{"compound": "Ge diffusion along the coincidence interface of Ir(111) with Ti-terminated TiN(111)", "system": "matched at 16:13 surface cells, rotated by 13.9°, TiN strained by 0.8% and 0.8%", "method": "DFT (PBEsol)", "remark": "the same calculation in r2SCAN missed its lab check; an idealized interface; metastable, as the host can rebuild around the defect", "migration energy of the Ge–vacancy pair on Ir sites along [1̄01] [eV]": 2.57, "migration energy of the Ge–vacancy pair on Ir sites along [12̄1] [eV]": 2.57}